Calculated properties

polar orthorhombic (Pca21) Hf0.5Zr0.5O2 with Tm on 18.8% of the cation sites and compensating vacancies on 4.69% of the O sites, stress-free, one quasi-random Hf13Zr13Tm6O61 cell; r2SCAN+rVV10 (remark: the polar phase is strongly distorted); mean anion polar displacement (fluorite reference) 0.187 Å
polar orthorhombic (Pca21) ZrO2 with La on 6.25% of the cation sites and Ta on 6.25% of the cation sites, (001) film at -2% biaxial strain, one quasi-random Zr28La2Ta2O64 cell; r2SCAN+rVV10; mean anion polar displacement (fluorite reference) 0.294 Å